1. BaSbO(BO3) (space group Pnma), La on Ba's site: r2SCAN with HSE06 band edges transition level above valence band (+1/-1) 3.63 eV, transition level below conduction band (+1/-1) 1.20 eV
2. h-BN (space group P63/mmc), Mg on B's site next to a vacancy of B: hybrid DFT (HSE06) (remark: Mg_B–v_B(0) can rearrange into a lower defect; Mg_B–v_B(0) has rearranged away from the named sites; Mg_B–v_B(-1) has rearranged away from the named sites; Mg_B–v_B can rearrange into a lower defect) transition level above valence band (0/-1) 2.03 eV, transition level below conduction band (0/-1) 3.52 eV
3. 6H-zinc sulfide, substitutional fluorine impurity at the sulfur site (F_{S}), site 2b at 1/3 2/3 0.29: hybrid DFT (HSE06) transition level above valence band (+1/-1) 2.62 eV, transition level below conduction band (+1/-1) 0.77 eV
4. α-quartz SiO2 (space group P3221), C on O's site next to Ga on Si's site: hybrid DFT (HSE06) (remark: C_O–Ga_Si can rearrange into a lower defect) transition level above valence band (0/-1) 4.21 eV, transition level below conduction band (0/-1) 3.58 eV, transition level above valence band (-1/-2) 5.94 eV, transition level below conduction band (-1/-2) 1.84 eV
5. Hf₂ON₂ (space group P1), native hafnium interstitial (Hfᵢ): r2SCAN with HSE06 band edges (remark: further charges may be stable) transition level above valence band (+1/0) 2.75 eV, transition level below conduction band (+1/0) 0.41 eV, transition level above valence band (0/-2) 3.06 eV, transition level below conduction band (0/-2) 0.10 eV, transition level above valence band (-2/-3) 3.10 eV, transition level below conduction band (-2/-3) 0.06 eV
6. AlK₃P₂ (space group P1̄), substitutional sulfur impurity at the phosphorus site (S_{P}), site 2i at 0.41 0.41 0.96: hybrid DFT (HSE06) (remark: further charges may be stable) transition level above valence band (+1/0) 1.30 eV, transition level below conduction band (+1/0) 0.11 eV
7. TiSc₂CaO₆ (space group R3), substitutional manganese impurity at the scandium site (Mn_{Sc}), site 3a at 0 0 0.22: hybrid DFT (HSE06) (remark: further charges may be stable) transition level above valence band (+2/+1) 0.21 eV, transition level below conduction band (+2/+1) 5.00 eV, transition level above valence band (+1/0) 2.41 eV, transition level below conduction band (+1/0) 2.80 eV, transition level above valence band (0/-1) 3.06 eV, transition level below conduction band (0/-1) 2.15 eV
8. α-quartz GeO2 (space group P3121), Hf on Ge's site next to a vacancy of Ge: DFT (r2SCAN) (remark: Hf_Ge–v_Ge(-2) can rearrange into a lower defect) transition level above valence band (-1/-2) 3.49 eV
9. zirconia (space group P4₂/nmc), substitutional niobium impurity at the zirconium site (Nb_{Zr}): hybrid DFT (HSE06) transition level above valence band (+1/0) 3.89 eV, transition level below conduction band (+1/0) 1.83 eV, transition level above valence band (0/-1) 4.45 eV, transition level below conduction band (0/-1) 1.27 eV
10. AlCu₂BS₄ (space group I4̄), sulfur vacancy defect (v_{S}): r2SCAN with HSE06 band edges transition level above valence band (+2/0) 0.72 eV, transition level below conduction band (+2/0) 2.28 eV, transition level above valence band (0/-1) 2.31 eV, transition level below conduction band (0/-1) 0.69 eV, transition level above valence band (-1/-2) 2.77 eV, transition level below conduction band (-1/-2) 0.23 eV
11. CdZnTe2 (space group Cm), Zn vacancy, site 2a at 0.49 0 0.49: hybrid DFT (HSE06) transition level above valence band (+2/0) 0.24 eV, transition level below conduction band (+2/0) 1.59 eV
12. InScTe₃ (space group Cmc2₁), native tellurium interstitial (Teᵢ): hybrid DFT (HSE06) transition level above valence band (+2/+1) 0.04 eV, transition level below conduction band (+2/+1) 1.12 eV, transition level above valence band (+1/0) 0.12 eV, transition level below conduction band (+1/0) 1.04 eV, transition level above valence band (0/-1) 1.01 eV, transition level below conduction band (0/-1) 0.15 eV
13. K2TeO3 (space group P-3), interstitial H: DD-RSH-CAM transition level above valence band (+1/0) 4.80 eV, transition level below conduction band (+1/0) 2.00 eV, transition level above valence band (0/-1) 4.88 eV, transition level below conduction band (0/-1) 1.91 eV
14. Na14Mg2Te9 (space group P-3), I on Te's site, site 1a at 0 0 0: hybrid DFT (HSE06) transition level above valence band (+1/0) 2.95 eV, transition level below conduction band (+1/0) 0.08 eV
15. Ba4SrO5 (space group I4/m), interstitial H: r2SCAN with HSE06 band edges transition level above valence band (+1/-1) 2.71 eV, transition level below conduction band (+1/-1) 0.78 eV
16. 4H-silicon carbide, titanium–oxygen defect pair (Ti_{Si}–O_{C}): DFT (r2SCAN) transition level above valence band (+2/+1) 1.36 eV, transition level above valence band (+1/0) 1.68 eV, transition level above valence band (0/-1) 2.33 eV
17. BiI3 (space group P-31m), interstitial I: r2SCAN+rVV10 with HSE06 band edges transition level above valence band (+1/-1) 1.55 eV, transition level below conduction band (+1/-1) 1.33 eV
18. Zn4Te3Se (space group P-43m), N on Te's site: r2SCAN+rVV10 with HSE06 band edges transition level above valence band (0/-1) 0.08 eV, transition level below conduction band (0/-1) 2.00 eV
19. InZnAgTe₃ (space group Cm), substitutional magnesium impurity at the indium site (Mg_{In}): hybrid DFT (HSE06) transition level above valence band (0/-1) 0.03 eV, transition level below conduction band (0/-1) 0.99 eV
20. Ba₂BN₂F (space group Pnma), barium vacancy defect (v_{Ba}), site 4c at 0.18 0.25 0.51: r2SCAN with HSE06 band edges transition level above valence band (-1/-2) 1.13 eV, transition level below conduction band (-1/-2) 2.56 eV
21. AlGaSr₂Se₅ (space group Cmc2₁), substitutional magnesium impurity at the aluminum site (Mg_{Al}): r2SCAN+rVV10 with HSE06 band edges (remark: further charges may be stable) transition level above valence band (0/-1) 0.39 eV, transition level below conduction band (0/-1) 1.88 eV
22. ordered In₀.₅Ga₀.₅N (space group Pmc2₁), substitutional magnesium impurity at the indium site (Mg_{In}): r2SCAN with HSE06 band edges transition level above valence band (0/-1) 0.05 eV, transition level below conduction band (0/-1) 1.54 eV
23. ZnCuAgSiTe₄ (space group I4̄), silver vacancy defect (v_{Ag}): DD-RSH-CAM transition level above valence band (0/-1) 0.04 eV, transition level below conduction band (0/-1) 1.13 eV
24. ordered CdTe₀.₅Se₀.₂₅S₀.₂₅ (space group I4̄2m), substitutional samarium impurity at the cadmium site (Sm_{Cd}): hybrid DFT (HSE06) (remark: 4f levels left out) transition level above valence band (+1/0) 1.36 eV, transition level below conduction band (+1/0) 0.01 eV
25. MgNa4TeO6 (space group C2, no. 5), holmium-on-sodium substitution, Wyck. 2b, frac. coords. 0 0.16 0.5: r2SCAN with HSE06 band edges (remark: further charges may be stable; 4f levels left out) transition level above valence band (+2/0) 3.44 eV, transition level below conduction band (+2/0) 1.16 eV
26. WMg₃O₆ (space group R3̄), substitutional nitrogen impurity at the oxygen site (N_{O}), site 18f at 0.02 0.19 0.89: hybrid DFT (HSE06) transition level above valence band (+3/+2) 0.76 eV, transition level below conduction band (+3/+2) 4.05 eV, transition level above valence band (+2/+1) 1.81 eV, transition level below conduction band (+2/+1) 3.00 eV, transition level above valence band (+1/-1) 1.94 eV, transition level below conduction band (+1/-1) 2.87 eV
27. B-tantalum pentoxide, substitutional lanthanum impurity at the tantalum site (La_{Ta}): DD-RSH-CAM transition level above valence band (+4/+3) 1.20 eV, transition level below conduction band (+4/+3) 4.51 eV, transition level above valence band (+3/+2) 1.66 eV, transition level below conduction band (+3/+2) 4.04 eV, transition level above valence band (+2/0) 1.92 eV, transition level below conduction band (+2/0) 3.79 eV
28. pectolite (NaCa₂Si₃O₉H), native silicon interstitial (Siᵢ): hybrid DFT (HSE06) transition level above valence band (+4/+2) 3.04 eV, transition level below conduction band (+4/+2) 3.72 eV, transition level above valence band (+2/+1) 4.65 eV, transition level below conduction band (+2/+1) 2.11 eV, transition level above valence band (+1/0) 4.68 eV, transition level below conduction band (+1/0) 2.08 eV
29. gallium arsenide, arsenic–arsenic defect pair (As_{Ga}–As_{Ga}): DFT (r2SCAN) transition level above valence band (+3/+2) -0.14 eV
30. Mg3ZnS4 (space group P-43m), Zn on S's site: DD-RSH-CAM transition level above valence band (+1/0) 3.54 eV, transition level below conduction band (+1/0) 1.57 eV, transition level above valence band (0/-1) 4.52 eV, transition level below conduction band (0/-1) 0.59 eV
31. trigonal Se (space group P3121), S on Se's site: r2SCAN+rVV10 with HSE06 band edges transition level above valence band (0/-2) 1.49 eV, transition level below conduction band (0/-2) 0.08 eV
32. stannite copper cadmium germanium selenide (space group I4̄2m), substitutional magnesium impurity at the copper site (Mg_{Cu}): r2SCAN with HSE06 band edges (remark: further charges may be stable) transition level above valence band (+1/0) 0.84 eV, transition level below conduction band (+1/0) 0.01 eV